PET-OMat-S+D3(BJ) (machine-learned potential) gives a neutral H interstitial in Hf4Se5Te3 (Pm) (24-atom cell, from the pure elements) a formation energy of 0.57 eV.
HSE06 predicts that a neutral Sb interstitial in AuSnSb (P3m1) (27-atom cell, from the pure elements) (remark: doubtful: it includes the strain energy of another functional's geometry) has a formation energy of 0.43 eV.